DFT results

4-atom tin nucleus on the clean MgO(100) surface, most stable cluster geometry obtained, surface reaction not included by DFT (PBEsol) (remark: the same calculation in r2SCAN+rVV10 missed its lab check; the flat form isn't level) -> energy per atom to break the cluster up completely into isolated adatoms on the surface 1.49 eV, energy to remove one atom from the cluster as an isolated adatom 2.45 eV, dissociation energy into adsorbed 2-atom and 2-atom clusters 1.85 eV
supported Mo_3 cluster on bare β-phase Si₃N₄(0001), most stable cluster geometry obtained, surface reaction not included by rev-vdW-DF2 (remark: the same calculation in r2SCAN+rVV10 missed its lab check; the surface is metastable, as it has a lower form) -> energy per atom to break the cluster up completely into isolated adatoms on the surface 0.22 eV, E_f/atom, referenced to the bulk metal 0.85 eV, Eb = (E_slab + n E_atom − E_cluster/slab)/n 5.91 eV